Q: What does PBE give for Zn incorporated on the Al sublattice in MgAu2Al (#194) (1 in every 8 substituted)?
A: The density of states within about 0.4 eV of the Fermi level is 0.232 states/eV per atom.

Q: What does PBEsol give for TiCu2 (#63)?
A: The volume is 13 Å³/atom.

Q: What does PBE give for a (110)-oriented surface of RuIr (#123) (7.6 Å thick film)?
A: The density of states within about 0.2 eV of the Fermi level is 1.249 states/eV per atom.

Task: estimate the PW91 result for AlSb (I-4m2).
Answer: density of states within about 0.2 eV of the Fermi level 0.398 states/eV per atom and mean Fermi velocity 11.36 10⁵ m/s

Q: What does PBEsol give for a slab model of the (100) surface of Ta3Ga2 (ca. 10 Å thick, outermost gallium exchanged for cadmium)?
A: The density of states within about 0.2 eV of the Fermi level is 0.796 states/eV per atom.

Task: estimate the PBE result for N incorporated on the C sublattice (next to 3 Si and 1 W) in WSiC2 (#156) (1 in every 18 substituted).
Answer: density of states within about 0.4 eV of the Fermi level 0.334 states/eV per atom

Q: What does LDA give for MnS2 (Pa-3)?
A: The density of states within about 0.4 eV of the Fermi level is 0.770 states/eV per atom, the spin polarisation near the Fermi level is -94.65 % and the largest spin moment on one atom is 1.150 μB.
Experiment gives MnS2 (pyrite, Pa-3) an ordered moment of 5 μB (for Mn).

Task: estimate the PBEsol result for Ge incorporated on the Al sublattice in B2 NiAl (#221) (1 in every 16 substituted).
Answer: lattice constant a 2.864 Å, mean distance from the doped site to its 8 nearest neighbours 2.460 Å and change in volume per atom 0.123 %

Task: estimate the revPBE result for Cd incorporated on the Cu sublattice in MgCuP (#62) (1 in every 8 substituted).
Answer: calculated gap between filled and empty levels 0.000 eV

Q: What does PBEsol give for a (0001) film of La3Sc (about 8 Å thick, with Lu for the outermost La)?
A: The calculated band gap is 0.0 eV.

Q: What does PBEsol give for a neutral C interstitial in A7 Sb (32 atoms per supercell, pure elements as reference) (remark: doubtful: it includes the strain energy of another functional's geometry)?
A: The defect formation energy is 3.5 eV.

Q: What does PBE give for F incorporated on the O sublattice (site 1 of 4) in Sn3GeO8 (#47) (1 in every 16 substituted)?
A: The substitution energy is -0.3 eV.